First-principles data

formula; case; method; remark; result
bare Pt(111) surface; one impact of a neutral 14.3 eV Xe atom, polar angle of incidence 45°, impact parameters of 1.69 Å and 0.41 Å with respect to two first-layer Pt atoms, surface temperature 0 K, depth counted downward from the top host atom; r2SCAN molecular dynamics; one trajectory, not a mean; "kinetic energy of the impinging particle at a simulation time of 1.3 fs 14.37 eV; kinetic energy of the impinging particle at a simulation time of 16.5 fs 14.40 eV; kinetic energy of the impinging particle at a simulation time of 30.6 fs 14.41 eV; kinetic energy of the impinging particle at a simulation time of 44.8 fs 14.31 eV; kinetic energy of the impinging particle at a simulation time of 59 fs 13.61 eV; kinetic energy of the impinging particle at a simulation time of 74.2 fs 10.45 eV"
adsorbate-free monoclinic HfO2(-111); one impact of a neutral 15 eV Ar atom, incident along the normal, aimed at a point 0.1 Å from the middle of the widest gap between the top atoms, on a line that passes 0.30 Å from O 2.0 Å below the top and 1.78 Å from Hf 1.5 Å below the top, slab at 0 K, depths below the host's highest atom, negative above it; r2SCAN molecular dynamics; one trajectory, not a mean; "kinetic energy of the impinging particle at a simulation time of 1.3 fs 15.04 eV; kinetic energy of the impinging particle at a simulation time of 8.9 fs 15.00 eV; kinetic energy of the impinging particle at a simulation time of 16.6 fs 14.65 eV; kinetic energy of the impinging particle at a simulation time of 24.4 fs 13.34 eV; kinetic energy of the impinging particle at a simulation time of 33 fs 9.28 eV; kinetic energy of the impinging particle at a simulation time of 42.1 fs 2.38 eV"
bare W(100) surface; one impact of a neutral 8 eV He atom, incidence ⊥ surface, two top-layer W atoms 1.86 and 1.99 Å off the incident axis, slab T = 0 K, depth from the top host atom (+ below, − above); r2SCAN molecular dynamics; one trajectory, not a mean; "kinetic energy of the impinging particle at a simulation time of 0.7 fs 7.93 eV; kinetic energy of the impinging particle at a simulation time of 4 fs 7.78 eV; kinetic energy of the impinging particle at a simulation time of 7.4 fs 7.40 eV; kinetic energy of the impinging particle at a simulation time of 10.9 fs 6.61 eV; kinetic energy of the impinging particle at a simulation time of 14.7 fs 5.05 eV; kinetic energy of the impinging particle at a simulation time of 19.3 fs 2.78 eV"